Simulation summary

the gas-phase oxidative addition WCp2 + GeH4 → WH(GeH3)Cp2 was studied in transition-state theory with Eckart tunneling on r2SCAN-D4//ωB97X-D3(BJ) (remark: the same calculation in ωB97M-V missed its lab check on rates; spin-contaminated; needs a change of spin, so may be far slower; another path, which needs no crossing of spins, may set the rate; may be far slower at low pressure; strong spin-orbit coupling is left out), where its singlet-channel log₁₀[k_∞(100 °C)/(cm³ molecule⁻¹ s⁻¹)] equals -16.2, its singlet-channel log₁₀[k_∞(200 °C)/(cm³ molecule⁻¹ s⁻¹)] equals -15.5, its singlet-channel log₁₀[k_∞(300 °C)/(cm³ molecule⁻¹ s⁻¹)] equals -14.9 and its singlet-channel log₁₀[k_∞(400 °C)/(cm³ molecule⁻¹ s⁻¹)] equals -14.5.
Within transition-state theory with Eckart tunneling on PW6B95-D3(BJ)//ωB97X-D3(BJ), the gas-phase addition OsO4 + CH3OH → OsO3(CH3O)(OH) (remark: not checked against measurements; may be far slower at low pressure) is found to have a common logarithm of the high-pressure limiting rate coefficient in cm³ molecule⁻¹ s⁻¹ at 100 °C of -27.5, a common logarithm of the high-pressure limiting rate coefficient in cm³ molecule⁻¹ s⁻¹ at 200 °C of -24.6, a common logarithm of the high-pressure limiting rate coefficient in cm³ molecule⁻¹ s⁻¹ at 300 °C of -22.7 and a common logarithm of the high-pressure limiting rate coefficient in cm³ molecule⁻¹ s⁻¹ at 400 °C of -21.3.